Ti4Pd in I4/mmm, (001) surface, 8.5-Å-thick slab by r2SCAN → mean nearest-neighbor separation 2.743 Å, film thickness t from the outermost nuclear positions 6.636 Å, shortest interatomic contact 2.735 Å
ScCo2 in P63/mmc, (10-10) surface, 12.4-Å-thick slab by r2SCAN → mean nearest-neighbor separation 2.513 Å, film thickness t from the outermost nuclear positions 11.35 Å, shortest interatomic contact 2.305 Å
YNi4As2 in P42/mnm, (001) surface, 9.3 Å film by r2SCAN → mean nearest-neighbor separation 2.404 Å, film thickness t from the outermost nuclear positions 7.716 Å, shortest interatomic contact 2.270 Å
PdNi2Sn4 in C2/m, (110) surface, 11.6-Å-thick slab by r2SCAN → mean nearest-neighbor separation 2.604 Å, film thickness t from the outermost nuclear positions 10.86 Å, shortest interatomic contact 2.532 Å
Sr3Cu2Ge3 in Cmcm, (110) surface, 7.9-Å-thick slab by r2SCAN → mean nearest-neighbor separation 2.637 Å, film thickness t from the outermost nuclear positions 6.359 Å, shortest interatomic contact 2.340 Å
RuPtP in F-43m, (110) surface, 3.9-Å-thick slab by r2SCAN → mean nearest-neighbor separation 2.346 Å, film thickness t from the outermost nuclear positions 1.964 Å, shortest interatomic contact 2.329 Å
rock-salt SnSe in Fm-3m, (110) surface, 12.6 Å film by PBEsol → mean nearest-neighbor separation 2.801 Å, film thickness t from the outermost nuclear positions 10.45 Å, shortest interatomic contact 2.788 Å
ScTiIr in Pnma, (100) surface, 9.7-Å-thick slab by r2SCAN → mean nearest-neighbor separation 2.588 Å, film thickness t from the outermost nuclear positions 9.071 Å, shortest interatomic contact 2.398 Å
HfNiAl in P-62m, (10-10) surface, 17.7-Å-thick slab by r2SCAN → mean nearest-neighbor separation 2.528 Å, film thickness t from the outermost nuclear positions 16.41 Å, shortest interatomic contact 2.406 Å
Mg2ZnS2Se in Cmc21, (100) surface, 11.9-Å-thick slab by HSE06 → mean nearest-neighbor separation 2.385 Å, film thickness t from the outermost nuclear positions 10.18 Å, shortest interatomic contact 2.313 Å
WN in Pm-3m, (110) surface, 12.5 Å film by r2SCAN → mean nearest-neighbor separation 1.958 Å, film thickness t from the outermost nuclear positions 11.21 Å, shortest interatomic contact 1.874 Å
K2NaI3 in Immm, (100) surface, 4.8-Å-thick slab by HSE06 → mean nearest-neighbor separation 3.218 Å, film thickness t from the outermost nuclear positions 6.297 Å, shortest interatomic contact 3.060 Å